Calculated properties

[r2SCAN+rVV10 with HSE06 band edges] NaBr (100) covered by Sc2O2S (0001): VBO (film relative to the substrate) = 0.930 eV, CBO (film relative to the substrate) = -1.16 eV
[HSE06 + SOC] InGaAs (12.5% In)/AlGaAs (56.25% Al) heterojunction on a (001) AlAs0.9375P0.0625 substrate: CBO (second layer relative to the first layer) = 0.493 eV, VBO (first layer relative to the second layer) = 0.378 eV, calculated band gap of the first layer = 1.09 eV, calculated band gap of the second layer = 1.96 eV
[r2SCAN+rVV10] SrIn2O4 (101)/RbLuO2 (10-14) junction, coincidence cell 2: work of interfacial separation = 1.41 J m⁻², minimum distance across the interface d_min = 2.13 Å, interface dipole = 2.78 eV
[r2SCAN+rVV10] I4/mcm TlSe(100) on P-62m CaAgP(10-10): work of interfacial separation = 1.15 J m⁻², minimum distance across the interface d_min = 2.32 Å, interface dipole = 2.26 eV
[r2SCAN+rVV10 with HSE06 band edges] KZnF3 (110) covered by RbLuS2 (10-14): VBO (film relative to the substrate) = 4.15 eV, CBO (film relative to the substrate) = 1.00 eV
[r2SCAN+rVV10 with HSE06 band edges] SrGd2O4 (100) covered by Hf2N2S (0001) (remark: 4f levels left out): VBO (film relative to the substrate) = 1.69 eV, CBO (film relative to the substrate) = -1.65 eV
[r2SCAN+rVV10 with HSE06 band edges] SnO2 (101) covered by SrZnO2 (001): VBO (film relative to the substrate) = 0.461 eV, CBO (film relative to the substrate) = 1.46 eV
[r2SCAN+rVV10 with HSE06 band edges] rhombohedral Al2O3 (01-12) covered by Be2C (111): VBO (film relative to the substrate) = 4.54 eV, CBO (film relative to the substrate) = -1.75 eV
[r2SCAN+rVV10] NdTe (100)/Nb5Si3 (100) junction: work of interfacial separation = 2.00 J m⁻², minimum distance across the interface d_min = 2.91 Å, work function difference (film minus the substrate) = -1.32 eV
[r2SCAN+rVV10] PtSi (100)/tetragonal ZrO2 (001) junction (remark: this method failed a lab check: work of separation): work of interfacial separation = 1.27 J m⁻²
[HSE06 with r2SCAN's spin-orbit shift] BN on PdS2: calculated band gap of the bottom layer = 2.21 eV, calculated band gap of the top layer = 5.65 eV
[r2SCAN+rVV10] P4/nmm TaMoN(001) on I41/amd Mg2NF(001) (remark: this method failed a lab check: work of separation): work of interfacial separation = 2.18 J m⁻²
[r2SCAN+rVV10] CuS2 (110)/YScO3 (001) junction: minimum distance across the interface d_min = 1.95 Å, interface dipole = 0.569 eV
[r2SCAN+rVV10] Pt (111)/tetragonal HfO2 (001) junction, coincidence cell 3: minimum distance across the interface d_min = 2.04 Å, interface dipole = 0.537 eV
[r2SCAN+rVV10] Y2C (0001)/BaAgSb (0001) junction (remark: this method failed a lab check: work of separation): work of interfacial separation = 0.422 J m⁻²
[r2SCAN+rVV10] Ag (111)/hexagonal MoS2 (0001) junction, coincidence cell 2 (remark: this method failed a lab check: work of separation): work of interfacial separation = 0.753 J m⁻²
[r2SCAN+rVV10 with HSE06 band edges] Ag2BaSnSe4 (010) covered by BaAu2P4 (001): VBO (film relative to the substrate) = -0.531 eV, CBO (film relative to the substrate) = -0.637 eV
[a dielectric-dependent hybrid + SOC] PbSnO3/BaSn0.25Ti0.75O3 heterojunction on a (001) PbSnO3 substrate (remark: this method failed a lab check: barrier for electrons): CBO (second layer relative to the first layer) = -0.155 eV
[r2SCAN+rVV10] Pnma NiSi(001) on P-421m BaSe3(001) (remark: this method failed a lab check: work of separation): work of interfacial separation = 1.55 J m⁻²
[r2SCAN+rVV10] Cu (111)/LuRh2 (111) junction, coincidence cell 2: work of interfacial separation = 3.42 J m⁻², minimum distance across the interface d_min = 2.42 Å, work function difference (film minus the substrate) = -0.289 eV
[DFT-r2SCAN] a-Mg0.8Si0.2O1.2 on top of GaN (remark: a learned potential made the glass): gate dielectric density = 2.80 g/cc, insulator ε_∞ = 2.65
[r2SCAN+rVV10 with HSE06 band edges] Pm-3m Ca3SnO(110) on R-3m KLuS2(10-14): VBO (film relative to the substrate) = 3.45 eV, CBO (film relative to the substrate) = 0.406 eV
[a dielectric-dependent hybrid + SOC] Ba0.5Ca0.5Hf0.25Sn0.75O3/La0.5Y0.5ScO3 heterojunction on a (001) Ba0.5Pb0.5TiO3 substrate: VBO (first layer relative to the second layer) = -0.852 eV, calculated band gap of the first layer = 5.34 eV, calculated band gap of the second layer = 6.34 eV
[r2SCAN+rVV10] stack of two TaSe3 monolayers: perpendicular interlayer spring constant per unit area (k_⊥) = 64.2 GPa/nm, interlayer shear force constant per unit area = 16.3 GPa/nm, van der Waals gap (nucleus to nucleus) = 1.27 Å